Computed values

B2GP-PLYP-D3(BJ)//ωB97X-D3(BJ) predicts that dissociative electron capture by gaseous C3H6 to give CH3CCH2⁻ and atomic hydrogen (parent molecule: propene) (remark: not checked against measurements) has a 0 K thermochemical limit for the reaction of 3.93 eV.
CCSD(T)//ωB97X-D3(BJ) gives the gas-phase dissociative electron attachment e⁻ + Co(O)H2 → Co(O)H + H⁻ (remark: not checked against measurements; some of this molecule's thresholds have a large triples correction; spin-contaminated; a species has a lower, rearranged form; the neutral has a lower form) a 0 K thermochemical limit for the reaction of 0.87 eV.
PBE0-D3(BJ)//ωB97X-D3(BJ) gives dissociative electron capture by gaseous CoF2(NH2) to give CoF(NH2)⁻ and atomic fluorine (remark: not checked against measurements) a 0 K thermochemical limit for the reaction of 2.08 eV.
ωB97M-V//ωB97X-D3(BJ) predicts that fragmentation of a free SnS molecule into atomic tin and the S⁻ anion upon electron capture (remark: not checked against measurements; an atom's spin-orbit lowering may be too small) has a 0 K thermochemical limit for the reaction of 2.65 eV.
B2GP-PLYP-D3(BJ)//ωB97X-D3(BJ) gives dissociative electron capture by gaseous SnHBr2 to give SnHBr⁻ and atomic bromine (remark: not checked against measurements) a 0 K thermochemical limit for the reaction of 0.47 eV.
CCSD(T)//ωB97X-D3(BJ) predicts that the gas-phase ion-pair formation e⁻ + TaF4Cl → TaF3Cl⁺ + F⁻ + e⁻ (remark: not checked against measurements) has a 0 K thermochemical limit for the reaction of 10.05 eV.
B2GP-PLYP-D3(BJ)//ωB97X-D3(BJ) gives the electron-attachment-induced cleavage of vapor-phase CF2ClBr into neutral CF2Br and the atomic chlorine anion (remark: not checked against measurements) a 0 K thermochemical limit for the reaction of -0.20 eV.
r2SCAN-D4//ωB97X-D3(BJ) predicts that the gas-phase dissociative electron attachment e⁻ + SnCl3(NEtMe) → SnCl2(NEtMe) + Cl⁻ (remark: not checked against measurements) has a 0 K thermochemical limit for the reaction of -0.46 eV.
ωB97M-V//ωB97X-D3(BJ) gives the gas-phase dissociative electron attachment e⁻ + Ti(OMe)4(OH2) → Ti(OMe)3(OH2)⁻ (as loosely held pieces) + OCH3 (remark: not checked against measurements; a ground state's spin is unsure) a 0 K thermochemical limit for the reaction of 3.61 eV.
CCSD(T)//ωB97X-D3(BJ) gives the gas-phase dissociative electron attachment e⁻ + NEtMe2 → NEtMe⁻ + CH3 (parent molecule: ethyldimethylamine) (remark: not checked against measurements) a 0 K thermochemical limit for the reaction of 2.63 eV.
ωB97M-V//ωB97X-D3(BJ) predicts that dissociative electron capture by gaseous IrOF3 to give IrOF2⁻ and atomic fluorine (remark: not checked against measurements) has a 0 K thermochemical limit for the reaction of -0.14 eV.
ωB97M-V//ωB97X-D3(BJ) gives the gas-phase DEA channel AlH(OH) + e⁻ → AlH⁻ + OH (remark: not checked against measurements) a 0 K thermochemical limit for the reaction of 3.81 eV.
B2GP-PLYP-D3(BJ)//ωB97X-D3(BJ) predicts that the gas-phase dissociative ionization e⁻ + StBu → (CH3)2CS⁺ + CH3 + 2 e⁻ (parent molecule: tert-butanethiyl radical) (remark: not checked against measurements) has a 0 K thermochemical limit for the reaction of 9.74 eV.
PBE0-D3(BJ)//ωB97X-D3(BJ) gives electron-impact cracking of CHBrI2 gas to CBrI2⁺ + H + 2e⁻ a 0 K thermochemical limit for the reaction of 11.31 eV.
B2GP-PLYP-D3(BJ)//ωB97X-D3(BJ) predicts that the gas-phase dissociative electron attachment e⁻ + SiH2(NMe3) → SiH2⁻ + NMe3 (remark: not checked against measurements) has a 0 K thermochemical limit for the reaction of 0.39 eV.
r2SCAN-D4//ωB97X-D3(BJ) predicts that the electron-induced dipolar dissociation of gaseous InH3(C2H4) into H⁻ and InH2(C2H4)⁺ (remark: not checked against measurements) has a 0 K thermochemical limit for the reaction of 8.42 eV.
B2GP-PLYP-D3(BJ)//ωB97X-D3(BJ) predicts that electron-impact ion-pair formation from gas-phase ZrCl2(OH)2 yielding ZrCl2(OH)⁺ and OH⁻ (remark: not checked against measurements) has a 0 K thermochemical limit for the reaction of 11.06 eV.
B2GP-PLYP-D3(BJ)//ωB97X-D3(BJ) predicts that dissociative electron capture by gaseous LaCl3(C2H4) to give LaCl2(C2H4)⁻ and atomic chlorine (remark: not checked against measurements) has a 0 K thermochemical limit for the reaction of 3.18 eV.
ωB97M-V//ωB97X-D3(BJ) gives dissociative electron capture by gaseous CrO2Cl2 to give CrOCl2⁻ and atomic oxygen (remark: not checked against measurements; unsure, as CCSD(T) disagrees; the double hybrid and the other functionals disagree) a 0 K thermochemical limit for the reaction of 0.30 eV.
PBE0-D3(BJ)//ωB97X-D3(BJ) gives the reaction C2H5F(g) + e⁻ → CH2FCH2⁺(g, rearranged) + H⁻(g) + e⁻ (parent molecule: fluoroethane) (remark: not checked against measurements) a 0 K thermochemical limit for the reaction of 11.34 eV.
CCSD(T)//ωB97X-D3(BJ) gives the gas-phase dissociative ionization e⁻ + isoprene → CH3C(CH2)CCH2 + H⁺ + 2 e⁻ (parent molecule: 2-methyl-1,3-butadiene) a 0 K thermochemical limit for the reaction of 17.96 eV.
B2GP-PLYP-D3(BJ)//ωB97X-D3(BJ) gives the gas-phase dissociative ionization e⁻ + WPhCl5 → WCl5 + Ph⁺ + 2 e⁻ (remark: not checked against measurements) a 0 K thermochemical limit for the reaction of 9.99 eV.
ωB97M-V//ωB97X-D3(BJ) predicts that the electron-induced dipolar dissociation of gaseous CH2Br2 into Br⁻ and CH2Br⁺ (remark: not checked against measurements) has a 0 K thermochemical limit for the reaction of 8.02 eV.
B2GP-PLYP-D3(BJ)//ωB97X-D3(BJ) gives electron-induced ion-pair dissociation of gaseous SnH3 into H⁻ and a weakly bound SnH2⁺ complex (remark: not checked against measurements) a 0 K thermochemical limit for the reaction of 9.06 eV.
PBE0-D3(BJ)//ωB97X-D3(BJ) predicts that the gas-phase dissociative ionization e⁻ + Ti(NH2)3(NMe2) → Ti(NH2)2(NMe2)⁺ + NH2 + 2 e⁻ (remark: not checked against measurements) has a 0 K thermochemical limit for the reaction of 9.60 eV.
ωB97M-V//ωB97X-D3(BJ) predicts that the gas-phase dissociative ionization e⁻ + Si(OH)(OtBu)3 → Si(OtBu)3⁺ + OH + 2 e⁻ (remark: not checked against measurements) has a 0 K thermochemical limit for the reaction of 11.22 eV.
B2GP-PLYP-D3(BJ)//ωB97X-D3(BJ) predicts that the gas-phase dissociative ionization e⁻ + BH2(NMe2) → BH2 + NMe2⁺ + 2 e⁻ (remark: not checked against measurements; a ground state's spin is unsure; the ion is taken intact, though it has a lower isomer) has a 0 K thermochemical limit for the reaction of 14.41 eV.
B2GP-PLYP-D3(BJ)//ωB97X-D3(BJ) predicts that NCO⁻ formation via Al atom loss upon electron attachment to gas-phase Al(NCO) (remark: not checked against measurements) has a 0 K thermochemical limit for the reaction of 1.79 eV.
B2GP-PLYP-D3(BJ)//ωB97X-D3(BJ) predicts that the gas-phase dissociative ionization e⁻ + Ga(SMe)3 → Ga(SMe)2⁺ + SMe + 2 e⁻ (remark: not checked against measurements) has a 0 K thermochemical limit for the reaction of 10.02 eV.
r2SCAN-D4//ωB97X-D3(BJ) gives gas-phase CO⁺ formation via e⁻ + RuI(CO)2 → RuI(CO) + CO⁺ + 2e⁻ (remark: not checked against measurements; a ground state's spin is unsure) a 0 K thermochemical limit for the reaction of 16.37 eV.
ωB97M-V//ωB97X-D3(BJ) gives the gas-phase dissociative ionization e⁻ + SnCl2(OiPr) → SnCl2⁺ + OiPr + 2 e⁻ (remark: not checked against measurements) a 0 K thermochemical limit for the reaction of 11.32 eV.
PBE0-D3(BJ)//ωB97X-D3(BJ) predicts that the gas-phase ion-pair formation e⁻ + MoCl3(OiPr) → MoCl3⁻ + OiPr⁺ (rearranged) + e⁻ (remark: not checked against measurements) has a 0 K thermochemical limit for the reaction of 6.59 eV.